Simulation summary

chalcopyrite AgInS2 (I-42d) was studied in DFT-HSE06, where its calculated energy band gap equals 1.47 eV. Experiment gives it a band gap of 1.9 eV (chalcopyrite, direct, at unspecified low temperature, electroreflectance).

Within r²SCAN+rVV10, Pd3ThSe4 (P4_2/mmc) is found to have a magnetic moment per atom of 0.00 μB per atom.